Simulation summary

a wurtzite Al0.67Sc0.33N(0001) film sandwiched between two Pt(111) electrodes under short-circuit boundary conditions (8 cation planes thick, ordered alloy with zigzag chains of the rarer cation, fcc Pt strained to fit the film, single domain, with In in place of all the outermost cations at its top interface, polarized toward the top interface, at the interface that the polarization points away from) was studied in r2SCAN+rVV10 (remark: not checked against measurements), where its area-normalised count of contacts from film aluminum to electrode platinum equals 18.1 per nm², its d_min(Al_film–Pt_electrode) equals 3.03 Å and its average Al(film)–Pt(electrode) contact distance equals 3.06 Å.